DFT results

compound, system, theory, remark, result
Cl substituting for Al at the coincidence interface of IrAl(110) with O-terminated α-quartz SiO2(0001), "one solute atom per 1.27 nm², matched at 10:6 surface cells, rotated by 0°, SiO2 strained by 1.4% and -0.6%", DFT (PBEsol), "the same calculation in r2SCAN missed its lab check; an idealized interface, with no sites tried inside the SiO2; the partner has distorted; a lower, rearranged form isn't counted; the conductor would break within itself first; the fracture surfaces are metastable; the bare oxygen-rich face may have a lower form", "change in Griffith work of interfacial separation per solute atom (Rice-Wang, negative if embrittling), solute on the IrAl fracture surface -3.18 eV"
fcc Cu Σ3(111)[1-10] symmetrical tilt grain boundary with V solute, solute coverage of one atom per 0.66 nm², RPBE, only its sign in r2SCAN was checked against measurements, "Rice-Wang change in work of separation per solute atom, solute at its most stable site on either fracture surface (negative if embrittling) -0.02 eV"